{"formula": "PtB", "sg": "R3̄m, No. 166", "case": "dilute Ga impurity", "xc": "DFT-r2SCAN", "heat of solution of gallium on the boron sublattice [eV]": 0.72, "ΔH_sol(Ga on B site) at saturation [eV]": 1.76, "ΔV per Ga-for-B substitution [Å^3]": 9.0, "Ga–vacancy binding energy for Ga on the B site [eV]": 0.41}